DFT results

Formula; Space group; Theory; Atomic volume [Å³/atom]
ordered Sn0.125Si0.375Ge0.5; P-43m; DFT (PBE); 23.9